compound; space group; case; functional; remark; result
barium stannate (BaSnO3); Imma; Al on the Sn site, substituted fraction x = 1/6; DFT (r2SCAN); doubtful; ΔE_sub -1.02 eV
Ba3Ti2MnO9; P-3m1; neutral antisite Mn on the Ti sublattice, supercell of 45 atoms; vdW-DF2; -; "total magnetic moment per cell 12 Bohr magnetons; largest on-site spin moment 2.518 Bohr magnetons"
Nb2W2S5Se3; P1; Cl substituting for Se (site 1 of 3), 1 in 6; hybrid DFT (HSE06); doubtful: it includes the strain energy of another functional's geometry; ΔE_sub 0.72 eV
TiNb4Ge3; I4/mcm; -; PET-OMAD-S (machine-learned potential); -; "elastic stiffness coefficient c44 68.94 GPa; polycrystalline Poisson's ratio ν (Hill average) 0.272; polycrystalline P-wave velocity 5.856 km s⁻¹; transverse elastic wave velocity in the polycrystal 3.277 km s⁻¹; Debye temperature from elastic constants 430.4 K"
skippenite (Bi2Se2Te); R-3m; C substituting for Se, 1 in 14; r2SCAN+D3(BJ)-ATM; doubtful: the moment doesn't fit the electron count, so bands are partly filled on this k-mesh; "total magnetic moment per cell 1.778 Bohr magnetons; largest on-site spin moment 0.724 Bohr magnetons"
HfSn2S6; -; Bi on the Sn site in a sheet, substituted fraction x = 1/8; sX-LDA; -; valence band maximum below the vacuum level 7.13 eV
LaPdGe2Si; I4mm; -; DFT (r2SCAN); -; average volume per atom 19.6 Å³ per atom
CeNi2Si2; I4/mmm; neutral antisite Ce on the Ni sublattice, 25-atom host supercell, chemical potentials taken from the elemental phases; PET-OMat-S (machine-learned potential); -; E_form 3.00 eV
ScAlN2; P3m1; (11-20) surface, 6.6 Å film; optB88-vdW; -; theoretical minimum direct energy gap 2.510 eV
V3Mo5N8; P-3m1; B on the N site (next to 3 Mo and 3 V), substituted fraction x = 1/16; r2SCAN+D3(BJ)-ATM; -; ΔE_sub 1.67 eV
Co3Ni2Al5; P4/mmm; -; EAM (force field); -; average volume per atom 11.3 Å³ per atom
(0001)-oriented Ca4Pt2Pd surface; R-3m; film 7.9 angstroms in thickness; DFT (LDA); -; mean density of states in a window of roughly ±0.2 eV centred on EF 0.363 states/eV per atom
ordered ReS0.5Te1.5; P-1; -; HSE06+D3; -; "theoretical minimum direct energy gap 1.231 eV; mh* (harmonic average over directions) 0.488 m0"
α-tin monoxide; -; P on the Sn site, substituted fraction x = 1/16; mBEEF; -; mean density of states in a window of roughly ±0.4 eV centred on EF 0.080 states/eV per atom
TiVGe; I4/mmm; neutral N interstitial, 30-atom host supercell, chemical potentials taken from the elemental phases; hybrid DFT (HSE06); doubtful: it includes the strain energy of another functional's geometry; E_form -2.24 eV
CsGdS2; R-3m; neutral interstitial Gd, 28-atom host supercell, chemical potentials taken from the elemental phases; PET-OMat-S (machine-learned potential); -; E_form 2.80 eV